Computed values

oxidation of the Si–H bond in the silicon cluster model SiH(SiH₃)₂–H by aqueous H₂O₂, no further explicit waters, etchant at 1 mol/L, one-step oxidation
functional: r2SCAN-D4/SMD//B3LYP-D4
remark: this method missed its lab check; another saddle is lower in this method
Gibbs free energy barrier at 25 °C (largest rise from the reactants or any preceding minimum): 149.8 kJ/mol
decadic logarithm of the Eyring–Polanyi rate per bond in s⁻¹ at 25 °C with etchant at 1 mol dm⁻³: -13.4

zincblende Si₀.₅Ge₀.₅, silver substitutional on silicon, ordered-alloy cell, N↑ − N↓ equivalent to 1 μB with defect charge 0 and 2 μB with defect charge -1
functional: DD-r2SCAN
remark: the spin is unsure; such values missed their lab check
free-to-bound emission linewidth at 0 K (electron capture in charge state 0): 0.04 eV
FWHM at 0 K of the luminescence from hole capture by a centre of charge -1: 0.07 eV

m-HfO₂, defect pair of a silicon substitutional on hafnium and an indium substitutional on hafnium, charge 0, spin 1/2, about C1 symmetry, nucleus: Hf with 7 O at 2.05 to 2.23 Å, 3.1 Å from the atom with the most spin
functional: DD-PBE0 on HSE06 geometries
remark: a lower, rearranged state exists
spin density integrated over the atom's Voronoi cell: -0.004 electrons

CH₃ on Si-terminated tetragonal WSi₂(112) with 4.8 CH nm⁻² preadsorbed, in-plane cell area 1.24 nm²
functional: r2SCAN+rVV10//rev-vdW-DF2
remark: the same calculation in rev-vdW-DF2 missed its lab check on clean surfaces; the surface itself rearranges
E_ads (negative if bound): -2.95 eV
adsorption energy penalty vs. the clean surface (positive = weaker binding): -0.08 eV

reactant complex of the gas-phase protolysis MoH2Cp2 + H2O2 → MoH(OOH)Cp2 + H2, singlet spin state
functional: ωB97M-V//ωB97X-D3(BJ)
remark: not checked against measurements
relative enthalpy at 298 K (vs. separated reactants): -34.0 kJ/mol

AlMe2(OiPr) adsorbed on Si(111), with one Cl on each top Si atom, molecular adsorbate, areal density 0.87 nm⁻²
functional: HSE06-D3//r2SCAN+rVV10
remark: not checked against measurements; counts from the monomer, though the vapour can be largely dimers; at best metastable, as a reacted form is lower in r2SCAN+rVV10
adsorption energy E_ads (negative = exothermic): -0.53 eV

step (CH₃)₂NNH₂* → CH₃N(CH₂)NH₂* + H* on hfac-precovered Rh(111) (1.3 hfac/nm²), 1.57 nm² cell, hfac: hexafluoroacetylacetonate
functional: harmonic transition-state theory on RPBE//rev-vdW-DF2
remark: may be too fast, as any rise to the separated fragments isn't counted
lg(k_fwd/s⁻¹) at 200 °C: 3.4
lg(k_fwd/s⁻¹) at 300 °C: 5.0
lg(k_fwd/s⁻¹) at 400 °C: 6.2

gas-phase reaction CH3CH2NH2 → C2H5 + NH2
functional: a collision-limit estimate on CCSD(T)//PBE0-D3(BJ) with Lindemann falloff
remark: not checked against measurements
log10 of the upper-bound first-order rate constant (s⁻¹) at 300 °C under 100 Pa of N₂: -13.1